First-principles data

Q: What does DFT (PBEsol) give for DyCo2Ge2 (I4/mmm)?
A: The rise of the highest Raman-active line for 1% of linear compression is 15.1 cm⁻¹.